Calculated properties

formula & symmetry & method & result \\
\hline
Ca$_{3}$Zn$_{9}$Ge$_{2}$ & Immm, No. 71 & r²SCAN & resistivity times mean free path along worst axis 21.4 ×10⁻¹⁶ Ω m² \\
Au$_{6}$GaGe & P$\bar{1}$, No. 2 & r²SCAN & resistivity times mean free path along worst axis 15.9 ×10⁻¹⁶ Ω m² \\
NiIr2Ga3 & P4/mmm & r²SCAN & resistivity times mean free path along worst axis 14.9 ×10⁻¹⁶ Ω m² \\
Y$_{2}$CuGe & Amm2, No. 38 & r²SCAN & resistivity times mean free path along worst axis 50.3 ×10⁻¹⁶ Ω m² \\
Cu$_{3}$MnSe$_{4}$ & I$\bar{4}$2m, No. 121 & r²SCAN & resistivity times mean free path along worst axis 16.6 ×10⁻¹⁶ Ω m²; spin polarisation of current 97 % \\
Hf$_{3}$Cu$_{4}$ & I4/mmm, No. 139 & r²SCAN & resistivity times mean free path along worst axis 47.1 ×10⁻¹⁶ Ω m²; spin polarisation of current -18 % \\
MgNi$_{2}$In & P6$_{3}$/mmc, No. 194 & r²SCAN & resistivity times mean free path along worst axis 10.9 ×10⁻¹⁶ Ω m² \\
Y$_{2}$Ni$_{12}$P$_{7}$ & P$\bar{3}$, No. 147 & r²SCAN & resistivity times mean free path along worst axis 33.1 ×10⁻¹⁶ Ω m² \\
hexagonal ZrO & - & r²SCAN & resistivity times mean free path along worst axis 351 ×10⁻¹⁶ Ω m² \\
Ba$_{2}$NiIrSi$_{2}$ & P$\bar{4}$m2, No. 115 & r2SCAN+rVV10 & resistivity times mean free path along worst axis 59.1 ×10⁻¹⁶ Ω m² \\
Mg$_{2}$NbPd$_{9}$ & P4/mmm, No. 123 & r²SCAN & resistivity times mean free path along worst axis 22.8 ×10⁻¹⁶ Ω m² \\
Mn$_{2}$RhN & R$\bar{3}$m, No. 166 & r²SCAN & resistivity times mean free path along worst axis 14.6 ×10⁻¹⁶ Ω m² \\
Ba2Hg3Pd7O14 & C2/m & r²SCAN & resistivity times mean free path along worst axis 518 ×10⁻¹⁶ Ω m²; spin polarisation of current 17 % \\
Ti4FeRu & Amm2 & r²SCAN & resistivity times mean free path along worst axis 35.7 ×10⁻¹⁶ Ω m² \\
LaRhAs & P6$_{3}$/mmc, No. 194 & r²SCAN & resistivity times mean free path along worst axis 21.1 ×10⁻¹⁶ Ω m² \\
Mg6Ga10Al & P-31m & r²SCAN & resistivity times mean free path along worst axis 10.8 ×10⁻¹⁶ Ω m² \\
Sr$_{3}$LaAg$_{4}$ & P4/mmm, No. 123 & r²SCAN & resistivity times mean free path along worst axis 18.6 ×10⁻¹⁶ Ω m² \\
Ni2RhPt8 & P-1 & r²SCAN & resistivity times mean free path along worst axis 12.3 ×10⁻¹⁶ Ω m²; spin polarisation of current 2 % \\
BaGaN & Cm, No. 8 & r²SCAN & resistivity times mean free path along worst axis 132 ×10⁻¹⁶ Ω m² \\
Ti$_{3}$Nb$_{2}$Al$_{3}$ & Immm, No. 71 & r²SCAN & resistivity times mean free path along worst axis 24.6 ×10⁻¹⁶ Ω m² \\
TiPdB & Cmcm, No. 63 & r²SCAN & resistivity times mean free path along worst axis 40.2 ×10⁻¹⁶ Ω m² \\
Ti$_{3}$Mn$_{5}$P$_{4}$ & Pm, No. 6 & r²SCAN & resistivity times mean free path along worst axis 32.7 ×10⁻¹⁶ Ω m²; spin polarisation of current -22 % \\
La4BiAs2 & Cmcm & r2SCAN+rVV10 & resistivity times mean free path along worst axis 114 ×10⁻¹⁶ Ω m²; spin polarisation of current -4 % \\
SrZn$_{2}$Sn$_{2}$ & P4/nmm, No. 129 & r²SCAN & resistivity times mean free path along worst axis 139 ×10⁻¹⁶ Ω m² \\